With one-shot HSE06 on r2SCAN+rVV10 orbitals and geometries, we obtain for a free-standing (100) film of 3 cation layers cut from antipolar orthorhombic (Pbca) ZrO2 (indexed on a 10.1 × 5.3 × 5.1 Å cell, bare) (remark: not checked against measurements) an energy of the uncleaved crystal above the bulk monoclinic phase (space group P21/c) of 54.5 meV per cation.